fluorine diffusion toward the stepped Mo(321) surface from below, 1.8 × 10¹⁴ F atoms/cm², migration from the most favorable site 2.15–4.3 Å deep to the most favorable one no deeper than 2.15 Å by r2SCAN+rVV10 on rescaled rev-vdW-DF2 geometries (remark: not checked against measurements) → E_a (overall, without ZPE) 0.21 eV
silicon, interstitial germanium atom, charge +1, spin 1/2, about C3v symmetry, nucleus: Si with 4 Si at 2.36 Å, 6.75 Å from the atom with the most spin by PBEsol on HSE06 geometries (remark: this charge is never the stable one; probably depends on the cell's size) → spin density integrated over the atom's Voronoi cell 0.005 electrons
acetylacetone (enol) adsorbed on hydroxylated wurtzite ZnO(0001), with 5.6 bridging OH per nm², 0.92 intact molecules per nm² by HSE06-D3//r2SCAN+rVV10 (remark: not checked against measurements; the slab has an unscreened polarization field; at best metastable, as a reacted form is lower in r2SCAN+rVV10; a bond of the surface opens) → ΔE_ads (negative means binding) -1.55 eV
reaction Ni(tmeda)Cl2(g) + 5/2 AlH(CH3)2(g) → NiAl(s) + 5/6 Al(CH3)3(g) + 2/3 AlCl3(g) + tmeda(g) + 5/2 CH4(g), tmeda: tetramethylethylenediamine by RPBE//rev-vdW-DF2 (remark: this method missed its lab check, putting depositions too far uphill) → electronic contribution to the reaction energy -5.66 eV, ΔG_rxn (200 °C, each gas at 1 bar) -6.16 eV, ΔG_rxn (300 °C, each gas at 1 bar) -6.30 eV, ΔG_rxn (400 °C, each gas at 1 bar) -6.42 eV
amorphous In-Ga-O with In:Ga = 3:1, In atom (bonded to 6 O; 3.25 Å from the defect) at interstitial H (charge +1; as a hydroxyl; nearest metals In at 2.5 Å, In at 2.6 Å, In at 2.8 Å, In at 2.9 Å and In at 2.9 Å) by DFT (r2SCAN) (remark: such values missed their lab check, which had only other elements; a learned potential made the glass) → quadrupole coupling constant C_Q of ¹¹⁵In 178 MHz, electric field gradient asymmetry parameter 0.67
gaseous YBr3, name: yttrium tribromide by ωB97X-D3(BJ) → zero-point vibrational energy 0.060 eV
clean AlN(000-1) with a 2×2 Al-adatom reconstruction, reaction H2(g) → H* + H* (dissociative adsorption; H goes to the Al adatom and H to the N rest atom) at an adatom and the nearest rest atom (bare Al and bare N), 1.00 nm² simulation cell by r2SCAN+rVV10 → bond distance of the new H-Al bond in the product state 1.58 Å, bond distance of the new H-N bond in the product state 1.02 Å
gaseous GeBr4, name: germanium tetrabromide by ωB97M-V without VV10//ωB97X-D3(BJ) (remark: not checked against measurements) → electronic contribution to the mean static polarizability 17.3 Å³
pair of neutral F and Sr atoms in vacuum, lowest-energy electronic solution found, classical scattering integral over the repulsive part of the pair potential, energy as E_CM by scalar-relativistic ωB97M-V (remark: not checked against measurements) → transport cross-section σ_tr at E = 100 eV 2.77 Å², transport cross-section σ_tr at E = 300 eV 1.68 Å², transport cross-section σ_tr at E = 1000 eV 0.826 Å², transport cross-section σ_tr at E = 3000 eV 0.369 Å²
GaS monolayer, free-standing, with one top-side S point vacancy and one Pt atom by rev-vdW-DF2 on r2SCAN+rVV10 geometries (remark: the same calculation in r2SCAN+rVV10 missed its lab check) → binding energy at the global-minimum site with respect to the free atom, positive if bound 6.89 eV, energy of the lowest-energy site referenced to the adatom on the pristine sheet -3.36 eV
antipolar orthorhombic (Pbca) ZrO2 with Ce on 6.25% of the cation sites, clamped to the polar phase's (111) plane at -3% biaxial strain, in its own lowest orientation, one quasi-random Zr30Ce2O64 cell by r2SCAN+rVV10 (remark: not checked against measurements) → calculated band gap (counting any defect levels) 2.6 eV
gaseous SnCl2(NH2Me) by PBE0-D3(BJ) → central-atom-to-ligand Sn-Cl distance 2.422 Å, central-atom-to-ligand Sn-N distance 2.351 Å, q(Sn) of the central atom, IAO 0.70 e, q_Bader(Sn), central atom 1.19 e
amorphous form of InGaZnO4, O atom (of a hydroxyl; neighbours Zn at 2.00 Å (which has 4 O), Zn at 2.15 Å (4 O), In at 2.18 Å (6 O); H at 0.979 Å; 0.98 Å from the defect) at interstitial H (charge +1; as a hydroxyl; nearest metals Zn at 2.5 Å, Zn at 2.5 Å, In at 2.6 Å, Zn at 2.7 Å and Ga at 3.1 Å) by r2SCAN with half a core hole (remark: such values missed their lab check; a learned potential made the glass; includes a lasting rearrangement of the glass) → oxygen K-edge absorption threshold shift ΔE relative to the same atom in the absence of the defect 1.74 eV, E_centroid(with defect) − E_centroid(without defect) for the same atom's O K-edge absorption 1.41 eV
a Si dangling bond (backed by two O and one Si) near the interface of SiO2 on Si(110), 1.4 Å into the amorphous SiO2 from interface 1 by DFT (r2SCAN) (remark: one site in one model; shallow levels aren't counted) → preferred charge state for a Fermi level at the Si valence-band edge 1 e, equilibrium charge state at E_F = E_C in Si 0.00 e
titanium aluminide [No. 123], sulfur interstitial migration, along the fastest direction [001], p(S2) = 1 bar, assuming a dilute solution and no compound formation by RPBE + harmonic transition-state theory on rescaled r2SCAN geometries and vibrations (remark: not checked against measurements; run without spin, though r2SCAN would give the crystal moments) → log₁₀ of the permeability Φ (atoms m⁻¹ s⁻¹) at 100 °C -7.9, log₁₀ of the permeability Φ (atoms m⁻¹ s⁻¹) at 400 °C 3.6, log₁₀ of the permeability Φ (atoms m⁻¹ s⁻¹) at 800 °C 9.0
gas-phase reaction MgCl(NHtBu) → MgCl + NHtBu by PBE0-D3(BJ) → Mg-N bond distance to the departing ligand in the reactant complex 1.884 Å, total Wiberg-Mayer bond order to the leaving ligand 0.42, relaxed force constant of the breaking bond 277 N/m, q_Bader(LG), reactant (LG = leaving group) -0.83 e, vertical bond dissociation energy, electronic energy only 314 kJ mol⁻¹
PClBr + Br⁺ + 2e⁻ channel in the electron ionization of gas-phase PClBr2 by CCSD(T)//ωB97X-D3(BJ) (remark: not checked against measurements) → reaction threshold energy from thermochemistry at 0 K 14.21 eV
aluminum antimonide [No. 216], glide on (111) with slip vector 1/2[1-10], cut through the narrowly spaced double layer, i.e. the glide set by HSE06 on r2SCAN geometries (remark: not checked against measurements) → γ_us (normal relaxation only) 3100 mJ/m²
gas-phase reaction Mo(CF3)Cl5 → MoCl5 + CF3 by PBE0-D3(BJ) → BDE_298 22.9 kJ mol⁻¹, ΔrS(298 K, 1 bar) 186 J/(mol K)
the reaction Ru(C6H6)(chd)* → Ru(cyclo[CCHCHCHCHCH])(chd)* + H* on Ru(10-15), chd: 1,3-cyclohexadiene by rev-vdW-DF2 (remark: this method missed its lab check) → energy barrier for the surface reaction from the adsorbed initial state 0.24 eV, TS energy vs. gas-phase reactant -3.84 eV
initially bare anatase TiO2(101), after replacing 7.8 O per nm² by 2 Cl each, 1.16 nm² cell by r2SCAN+rVV10 (remark: a rebuilt layer, which a real surface needn't reach) → mean Bader charge of lifted surface Ti bonded to 2 Cl from the added atoms, before modification 2.30 e, Bader charge after modification (mean), lifted surface Ti bonded to 2 added Cl 2.25 e, mean intact Ti–O back-bond length prior to modification for a raised surface Ti atom that binds 2 added Cl 1.967 Å, d_avg of uncleaved titanium–oxygen back bonds once the surface is modified (lifted surface Ti carrying 2 added Cl) 1.939 Å
electron-induced heterolysis MoO(NH2)2 → MoO(NH2)⁺ + NH2⁻ in the gas phase by PBE0-D3(BJ)//ωB97X-D3(BJ) (remark: not checked against measurements; a ground state's spin is unsure) → reaction threshold energy from thermochemistry at 0 K 10.53 eV
gaseous pyridazine⁺, doublet, cation of: pyridazine by ωB97X-D3(BJ) → zero-point vibrational energy 2.102 eV
aqueous half-reaction [MoOF4(HF)] + H⁺ + e⁻ ⇌ [MoF5(H2O)] by ωB97M-V/SMD//B3LYP-D4 with no outer waters (remark: this method missed its lab check; the method's mean absolute error on like measurements is 0.49 V) → standard-state reduction potential referenced to SHE 0.48 V